Calculated properties

1. C10H8N8Pt in C2/c: r²SCAN+rVV10 cohesive energy including spin-orbit coupling 5.03 eV/atom